Computed values

At the r2SCAN+rVV10 level, HexSH adsorbed on 4H-SiC(0001), with one OH on each top Si atom (coverage 0.56 per nm², intact) (remark: an idealized termination) shows a shortest hydrogen bond (S-H···O, from the adsorbate's H to the acceptor) of 2.15 Å.
At the r2SCAN+rVV10 level, a T-phase (P42/nmc) Hf₀.₅Zr₀.₅O₂ (112) film with 5 layers of metal ions and vacuum on both sides (indexed on a 3.6 × 3.6 × 5.2 Å cell, Hf and Zr in alternate planes, bare) (remark: not checked against measurements; the film left that phase as it relaxed, and what it became depends on the search) shows an effective coordination number in cation layer 1 (counted from the surface, mean of both faces) of 5.3, an effective coordination number in cation layer 2 (counted from the surface, mean of both faces) of 6.1 and an effective coordination number in cation layer 3 (counted from the surface, mean of both faces) of 7.4.
At the r2SCAN+rVV10 level, polar orthorhombic (Pca21) Hf0.5Zr0.5O2 with Ti on 6.25% of the cation sites ((111) film at +3% biaxial strain, one quasi-random Hf15Zr15Ti2O64 cell) shows a mean Bader charge of Ti of 2.36 e, a mean Bader charge of Hf of 2.73 e, a mean Bader charge of Zr of 2.69 e and a mean Bader charge of O of -1.35 e.
At the PBEsol on rescaled r2SCAN geometries level, H trapped at a vacancy of N in divanadium nitride (V₂N) in P-31m (the lowest of the inequivalent N sites, H next to 6 V) (remark: not checked against measurements) shows a binding energy of interstitial H to the vacancy (positive if they attract, without zero-point energy) of 0.59 eV and a binding energy of interstitial H to the vacancy (positive if they attract, with zero-point energy from r2SCAN) of 0.58 eV.
According to scalar-relativistic MP2, an isolated system of one neutral neon atom and one neutral cesium atom (lowest electronic state found, relative to the separate atoms) (remark: not checked against measurements) has an interaction energy (0.2 Å apart) of 9731.1 eV, an interaction energy (0.25 Å apart) of 5998.3 eV, an interaction energy (0.3 Å apart) of 3986.4 eV, an interaction energy (0.4 Å apart) of 1980.2 eV, an interaction energy (0.45 Å apart) of 1433.5 eV and an interaction energy (0.5 Å apart) of 1061.8 eV.
According to rev-vdW-DF2, SiMe3(OEt) adsorbed on Ru(0001), with a full layer of H in fcc hollows (coverage 0.99 per nm², intact) (remark: not checked against measurements) has an adsorption energy (negative if bound) of -0.51 eV.
At the LAK on r2SCAN geometries level, an O atom (bonded to 1 In, 2 Ga and 1 Zn at 1.87 to 2.42 Å) in a-In–Ga–Zn–O with cation ratio In:Ga:Zn = 1:3:6 (defect-free, quenched sample 4) (remark: such values missed their lab check; a learned potential made the glass) shows a quadrupole coupling C_Q of ¹⁷O of 2.42 MHz.
At the PBE0-D3(BJ)//ωB97X-D3(BJ) level, the gas-phase dissociative electron attachment e⁻ + RhF2(OH) → RhF(OH)⁻ + F (remark: not checked against measurements) shows a thermochemical threshold energy at 0 K of 0.85 eV.
According to LAK on r2SCAN geometries, an In atom (bonded to 6 O at 2.09 to 2.47 Å) in a-In–Ga–Zn–O with cation ratio In:Ga:Zn = 2:1:3 (defect-free, quenched sample 2) (remark: such values missed their lab check, which had only other elements; a learned potential made the glass; the sign means little, as η is near 1) has a quadrupole coupling C_Q of ¹¹⁵In of -227 MHz.
At the harmonic transition-state theory on rev-vdW-DF2 level, the cleavage of adsorbed CH₃C into CH₃* and C* at the PtSi(011) surface terminated by Si atoms (Miller indices for b < a < c) (remark: this method missed its lab check on barriers) shows a log10 of the backward rate constant in s⁻¹ (300 °C, per site at unit coverages) of -7.1.
According to DFT (r2SCAN), a Ga atom (bonded to 5 O; to 6 O without the defect; 2.33 Å from the defect) at an O vacancy holding one H (charge -1; as H on metal; the missing O was bonded to 2 In, 1 Ga and 1 Zn; nearest metals In at 1.3 Å, In at 2.1 Å, Ga at 2.3 Å, Zn at 2.7 Å and Ga at 3.4 Å) in InGaZnO₄ quenched into the amorphous state at 3 K ps⁻¹ (remark: not checked against measurements; a learned potential made the glass; metals trap two of the electrons, and in HSE06 such forms are almost never as stable as charge +1; without the cell's charged background, about 0.2 eV higher per unit of positive charge; with the core hole its sign may differ) has an initial-state Ga 1s binding-energy shift (relative to its element's mean in the defect-free film) of 0.51 eV and an initial-state Ga 1s binding-energy shift (relative to the same atom without the defect) of 0.41 eV.
According to PBEsol on HSE06 geometries, interstitial O in β-Ga2O3 in C2/m (charge +1, spin 1/2, about C1 symmetry, nucleus: O with 3 Ga at 1.84 to 1.94 Å, 2.54 Å from the atom with the most spin) has an isotropic ¹⁷O hyperfine coupling a of -9.35 MHz, an axial ¹⁷O hyperfine coupling b (A∥ = a + 2b) of -9.22 MHz, a quadrupole coupling eQVzz/h of ¹⁷O of 5.14 MHz and a net spin on the atom (in its Voronoi cell) of 0.056 electrons.
At the transition-state theory on optB88-vdW//r2SCAN+rVV10 (no better than guessing on published processes) level, the initial uptake of MoCl5 after the inhibitor aniline (100 Pa; a layer with a one-molecule gap in each cell wherever it stays) on bare Mo(110) versus amorphous Ta2O5 with 4.7 OH per nm² (precursor at 10 Pa) (remark: r2SCAN+rVV10 missed its lab check on sticking probabilities; first steps on ideal surfaces, not a film's selectivity; one patch of a glass that a learned potential made; the limits are for a further step that takes 1 s or no time; the slab has a lower form; this approach missed its lab check on selectivity; uptake on Mo(110) may be too high; uptake on Ta2O5 may be too low) shows a lower limit of log10 of the uptake rate on Mo(110) over that on Ta2O5 (250 °C) of 1.0 and a upper limit of log10 of the uptake rate on Mo(110) over that on Ta2O5 (250 °C) of 2.2.
According to ωB97M-V/SMD//B3LYP-D4, the aqueous oxidation of the Si-B bond of Si(OH)3-BH3⁻ (a cluster model of boron-doped silicon) by peracetic acid (3 further explicit waters, etchant at 1 mol/L, one-step oxidation) (remark: this method missed its lab check; the change with temperature is unreliable) has a Gibbs energy barrier at 80 °C (largest rise from the reactants or any minimum reached first) of 115.8 kJ/mol and a log10 of the Eyring rate per bond in s⁻¹ (80 °C, 1 mol/L of etchant) of -4.3.
At the ωB97M(2)//PBE0-D3(BJ) level, the gas-phase reaction Zr(NMe2)3(dmp) → Zr(NMe2)3 + dmp (dmp: 3-dimethylaminopropyl) (remark: not checked against measurements) shows a bond dissociation enthalpy at 298 K of 345.3 kJ/mol.
At the r2SCAN+rVV10 level, Ag(111)-supported Au4 cluster (lowest form found, unreacted with the surface) (remark: this method missed its lab check; a larger cell may hold a lower, longer shape) shows a binding energy per atom against isolated adatoms (positive if bound) of 0.21 eV, an energy to detach one atom as an isolated adatom of 0.33 eV, an energy per atom relative to the bulk metal of 0.51 eV, a binding energy per atom against free atoms (positive if bound) of 3.31 eV and an energy to split into adsorbed clusters of 2 and 2 atoms of 0.57 eV.
At the PBE0-D3(BJ)/SMD//B3LYP-D4 with no outer waters level, the aqueous conversion of [Cu(C2H7NO)(H2O)2]⁺ (T-shaped, singlet, ligand bound by 1 amine N, protonated at alcohol O) to [Cu(C2H7NO)(H2O)3]⁺ (seesaw, singlet, ligand bound by 1 amine N, protonated at alcohol O) (balanced by liquid water; ligand, in any protonation state: ethanolamine) (remark: not checked against measurements) shows a standard Gibbs energy change at 25 °C of 13.1 kJ/mol.
According to hybrid DFT (HSE06), phosphorus incorporated on the aluminum sublattice in sapphire (alumina) (charge -1, spin 1/2, about C3 symmetry, nucleus: O with 4 Al at 1.87 to 1.98 Å, 2.9 Å from the atom with the most spin, mean of 3 alike) has a principal ¹⁷O hyperfine value (smallest in size) of -11.4 MHz, a principal ¹⁷O hyperfine value (middle in size) of -11.4 MHz, a principal ¹⁷O hyperfine value (largest in size) of -20.7 MHz and a core-polarization part of the isotropic ¹⁷O hyperfine coupling of 2.07 MHz.
According to DFT (r2SCAN), SnO2 (P42/mnm) with Ce on 3.12% of the Sn sites (8.6×10²⁰ cm⁻³) (periodic array of neutral dopants, at the undoped r2SCAN lattice, site symmetry mmm) (remark: not checked against measurements) has a mean nearest-neighbor distance of Ce of 2.205 Å, a shortest nearest-neighbor distance of Ce of 2.177 Å, a longest nearest-neighbor distance of Ce of 2.219 Å, a displacement of Ce from the lattice site of 0.00 Å and a mean nearest-neighbor distance of the replaced atom in the undoped host of 2.064 Å.
At the DFT (r2SCAN) level, Al on B's site in BN in F-43m shows a distance from the Al atom to its nearest neighbour, N (charge 0) of 1.73 Å and a displacement of the Al atom from the lattice site (charge 0) of 0.00 Å.
According to rev-vdW-DF2, dissociation of adsorbed CHC into C2* and H* on Si-terminated C54 TiSi₂(111) (remark: the surface itself rearranges) has a C-H distance in the transition state (breaking bond) of 1.53 Å, a magnitude of the transition state's imaginary frequency (rigid slab) of 959 cm-1, a net Bader charge on the adsorbate in the transition state of -2.44 e and a zero-point correction to the forward barrier of -0.14 eV.
According to r2SCAN+rVV10, ZrCl₄ on Ge(100)-(2×1) with each dimer atom capped by a single Cl (coverage 0.78 per nm², intact) (remark: not checked against measurements) has an adsorption energy (negative if bound) of -0.45 eV.
At the ωB97M-V//ωB97X-D3(BJ) level, SF₂Br⁺ → SFBr⁺ + F (gas phase) (remark: not checked against measurements) shows a dissociation energy at 0 K of 3.58 eV.
At the transition-state theory on r2SCAN+rVV10 level, the reaction O-H* + SiMe2(C2H4CF3)(NMe2) → O-SiMe2(C2H4CF3)* + HNMe2 (SiMe2(C2H4CF3)(NMe2) = (dimethylamino)dimethyl(3,3,3-trifluoropropyl)silane) on amorphous SiO2 with 4.1 OH per nm² (1.45 nm² cell, gas at 10 Pa) (remark: not checked against measurements; one patch of a glass that a learned potential made; the slab has a lower form) shows a Arrhenius activation energy of desorption of the gaseous product (250 °C) of 0.34 eV, a log10 of the prefactor of desorption of the gaseous product in s⁻¹ (250 °C) of 15.8 and a log10 of the rate constant of desorption of the gaseous product in s⁻¹ (250 °C) of 12.5.